1. MgCdZn2O4 [R3m], +2% biaxial strain in the (11-20) plane: SCAN CBM effective mass 0.19 mₑ
2. InGa₃AsPSb₂ [I2₁2₁2₁, No. 24]: GW (G0W0 from r²SCAN) calculated Eg^dir 0.707 eV
3. LiRuC2O6 [R-3]: PET-OMat-S (machine-learned potential) Hill-averaged shear modulus GH 48.60 GPa, Hill-averaged Young's modulus 120.8 GPa, stiffness matrix element C11 209.6 GPa, stiffness matrix element C12 46.24 GPa, stiffness matrix element C13 29.69 GPa, stiffness matrix element C33 110.7 GPa
4. Mn-Co-Zn compound MnCo₅Zn₆ [Cmmm, No. 65]: PBEsol+DMFT largest persistent d-electron local moment in the paramagnet 3.150 μ_B, largest instantaneous d-shell magnetic moment 3.344 μ_B
5. Ca₃SiO [Imma, No. 74], -1.5% equibiaxial strain in (010): GAM strain energy 4.502 meV per atom, half-trace of the in-plane stress tensor (compression negative) -2.123 GPa
6. TaNb₃C₂N₂ [P3m1, No. 156]: GAM electronic density of states near the Fermi level (within about 0.2 eV) 0.544 states/eV per atom
7. Ru-Co-Au compound Ru₄CoAu₄ [I4/mmm, No. 139], biaxially strained by -3.6% in the (100) plane, cell otherwise fixed: PBEsol average nearest-neighbor distance ⟨dNN⟩ 2.587 Å, shortest Co–neighbor distance in the first coordination shell 2.644 Å, longest Co–X distance (X = first-shell neighbor) 2.914 Å
8. Cr-Pt-Cu compound CrPt₆Cu [P4/mmm, No. 123], P4/mmm ordering, 33% unlike pairs: MACE-MPA-0 (machine-learned potential) E − E(Fm3̄m ordering) -4.742 meV per atom
9. NbWMoSe6 [P3m1], on the lattice of NbWMoS6: r²SCAN+SOC electronic density of states near the Fermi level (within about 0.2 eV) 0.297 states/eV per atom
10. yttrium aluminum chloride YAlCl₆ [C2, No. 5], +1% equibiaxial strain in (001): HSE06+D3 longest Cl–X distance (X = first-shell neighbor) 2.649 Å, perpendicular strain ε⊥ along the (001) normal -0.394 %
11. MnFeSi2 [Fm-3m]: PET-OMat-S (machine-learned potential) formation energy -0.43 eV/atom
12. hafnium aluminum gallium nitride Hf₆AlGaN₂ [Amm2, No. 38], uniaxial [001] strain of +1.6%: WC electronic density of states near the Fermi level (within about 0.2 eV) 0.482 states/eV per atom
13. Hg₃HfSe₂Br₆ [P2₁/c, No. 14]: r²SCAN50 calculated Eg^dir 5.707 eV
14. uranium iron silicide UFe₄Si₄ [I4/m, No. 87], +3.6% equibiaxial strain in (001): HSE06 (remark: not the ground state) net spin moment 0.45 Bohr magnetons per atom
15. BaCoSe₂O₈ [R3̄, No. 148], parallel magnetic moments: HSE06 net spin moment 0.25 Bohr magnetons per atom
16. zirconium chromium germanide ZrCrGe [I4/mmm, No. 139], constrained to the ZrVGe lattice: r2SCAN (remark: doubtful) net spin moment 0.62 Bohr magnetons per atom